{"formula": "am-HfO2 with a surface OH concentration of 6.7 per nm²", "case": "surface O atom (bonded to 2 Hf, and to C of the adsorbate; 2.3 Å below the adsorbate-free surface's top heavy atom) beside intact adsorbed CF2, coverage 0.84 per nm²", "xc": "r2SCAN on r2SCAN+rVV10 geometries", "remark": "one small patch, and a learned potential made the glass; partly dissociated, with a bond stretched by over 18%; at best metastable, as a reacted form is lower; a bond of the surface opens", "Bader charge of O (ground state) [e]": -1.30, "Bader charge of O (with the core hole, counting its charge) [e]": -0.76}